Simulation summary

Within r2SCAN+SOC, the (110) surface of CaPtAl₄ intermetallic (space group Cmcm, No. 63) (slab thickness = 4.0 Å) is found to have a surface energy of 1.3 J/m2.
Within GGA-PBEsol, the (001) B20 PtAl surface (space group P2₁3, No. 198) (slab thickness = 9.7 Å) is found to have a surface energy of 1.6 J/m2.
The (100) surface of titanium indium nitride Ti₃InN (space group C2/m, No. 12) (slab thickness = 13.3 Å) was studied in HSE (remark: doubtful: it includes the strain energy of another functional's geometry), where its surface energy equals 1.7 J/m2.
Within MACE-MPA-0 (machine-learned potential), the (010) surface of NiIn₂ intermetallic (space group Fddd, No. 70) (slab thickness = 7.0 Å) is found to have a surface energy of 0.7 J/m2.
Within r2SCAN-L, the (11-20) surface of Ru6Pt (space group R-3m) (4.0 Å film) (remark: doubtful: it includes the strain energy of another functional's geometry) is found to have a surface energy of 2.6 J/m2.
the (010) Cd₄HgSeTe₄ surface (space group Cm, No. 8) (slab thickness = 4.5 Å) was studied in HISS (remark: doubtful: it includes the strain energy of another functional's geometry), where its surface energy equals 0.2 J/m2.
the (110) Ga₂GeS surface (space group I4̄2d, No. 122) (slab thickness = 15.8 Å) was studied in MACE-MPA-0+D3(BJ) (machine-learned potential), where its surface energy equals 0.7 J/m2.
Within r²SCAN, the (100) surface of BaSrPtO3 (space group C2/m) (12.9 Å film) is found to have a surface energy of 0.6 J/m2.
The (010) surface of MnFeGe (space group Pmmn) (7.5 Å film) was studied in HSE (remark: doubtful: it includes the strain energy of another functional's geometry), where its surface energy equals 1.2 J/m2.
The (001) surface of tungsten aluminum selenide W₄AlSe₈ (space group F4̄3m, No. 216) (slab thickness = 10.1 Å) was studied in HSE03 (remark: doubtful: it includes the strain energy of another functional's geometry), where its surface energy equals 0.3 J/m2.
The (100) surface of Pd₅Au₄Ag₂ intermetallic (space group P1̄, No. 2) (slab thickness = 14.3 Å) was studied in GGA-PBEsol, where its surface energy equals 1.7 J/m2.
the (112̄0) ordered AlP₀.₅As₀.₅ surface (space group R3̄m, No. 166) (slab thickness = 7.2 Å) was studied in PET-OMAD-S (machine-learned potential), where its surface energy equals 0.9 J/m2.
Within r2SCAN+SOC, the (100) surface of tantalum molybdenum silicide Ta₂MoSi₂ (space group P4/mbm, No. 127) (slab thickness = 9.8 Å) is found to have a surface energy of 2.5 J/m2.
Within HSE, the (010) surface of TiMo₃ intermetallic (space group Immm, No. 71) (slab thickness = 4.4 Å) (remark: doubtful: it includes the strain energy of another functional's geometry) is found to have a surface energy of 2.9 J/m2.
the (112̄0) AlSiCN surface (space group P3m1, No. 156) (slab thickness = 9.3 Å) was studied in HSEsol (remark: doubtful: it includes the strain energy of another functional's geometry), where its surface energy equals 2.8 J/m2.
the (100) In₄GaAs₂Sb₃ surface (space group I4̄m2, No. 119) (slab thickness = 8.9 Å) was studied in AM05 (remark: doubtful: it includes the strain energy of another functional's geometry), where its surface energy equals 0.4 J/m2.
The (001) surface of CsInBr2 (space group C2/c) (6.7 Å film) was studied in PET-OMAD-S (machine-learned potential), where its surface energy equals 0.1 J/m2.
Within vdW-DF3-opt2, the (100) surface of titanium niobium antimonide TiNbSb (space group I4mm, No. 107) (slab thickness = 8.8 Å) (remark: doubtful: it includes the strain energy of another functional's geometry) is found to have a surface energy of 1.9 J/m2.
Within BLYP, the (110) surface of Ba2SrSeO6 (space group Fm-3m) (8.8 Å film) (remark: doubtful: it includes the strain energy of another functional's geometry) is found to have a surface energy of 1.1 J/m2.
the (110) ordered IrIn₀.₅Ga₀.₅ surface (space group P4/mmm, No. 123) (slab thickness = 8.4 Å) was studied in r2SCAN+SOC, where its surface energy equals 1.6 J/m2.
Within HSE, the (010) surface of Mg2Zn3S4Se (space group Cm) (7.8 Å film) is found to have a surface energy of 0.5 J/m2.
The (100) surface of Sc2Ru3Al (space group Cmmm) (8.7 Å film) was studied in GGA-PBEsol, where its surface energy equals 2.2 J/m2.
Within GGA-PBEsol, the (110) half-Heusler lithium magnesium nitride surface (slab thickness = 3.5 Å) is found to have a surface energy of 1.2 J/m2.
Within GGA-PBEsol, the (100) surface of Ta4AlSi (space group I422) (12.4 Å film) is found to have a surface energy of 3.1 J/m2.
The (100) surface of SrRhZn (space group P4/nmm) (6.7 Å film) was studied in HSE (remark: doubtful: it includes the strain energy of another functional's geometry), where its surface energy equals 0.8 J/m2.
Within HSE, the (100) surface of Ca2MgAsSb (space group Cmc21) (6.6 Å film) is found to have a surface energy of 0.9 J/m2.
Within r2SCAN+rVV10, the (110) surface of cobalt nickel arsenide CoNiAs (space group F4̄3m, No. 216) (slab thickness = 9.5 Å) is found to have a surface energy of 1.8 J/m2.
Within PET-OMAD-S (machine-learned potential), the (010) surface of TiSn₂ intermetallic (space group Fddd, No. 70) (slab thickness = 4.8 Å) is found to have a surface energy of 1.0 J/m2.
Within r2SCAN+SOC, the (101) surface of Zn2GeTe4 (space group I-42m) (21.3 Å film) (remark: doubtful: it includes the strain energy of another functional's geometry) is found to have a surface energy of 0.3 J/m2.
the (010) Ga₂NP surface (space group Cm, No. 8) (slab thickness = 3.5 Å) was studied in PET-MAD-S 1.6 (machine-learned potential), where its surface energy equals 0.5 J/m2.
Within r²SCAN, the (0001) surface of Ca₂IrZn₆ intermetallic (space group P3̄m1, No. 164) (slab thickness = 11.9 Å) is found to have a surface energy of 1.0 J/m2.
The (110) surface of CoPt₂Ni intermetallic (space group Pmm2, No. 25) (slab thickness = 8.6 Å) was studied in r²SCAN, where its surface energy equals 1.8 J/m2.